Calculated properties

With r²SCAN on HSE06 geometries, we obtain for Mg on Ga's site next to Zn on Ga's site in beta-Ga2O3 (C2/m) (charge 0, spin 1, on the Ga site with 4 O at a mean 1.84 Å and the Ga site with 6 O at a mean 2.00 Å, about C1 symmetry, nucleus: O with 3 Ga at 1.87 to 2.00 Å, 3.97 Å from the atom with the most spin) (remark: the ground state is unsure) a quadrupole coupling eQVzz/h of ¹⁷O of 1.41 MHz and a net spin on the atom (in its Voronoi cell) of 0.228 electrons.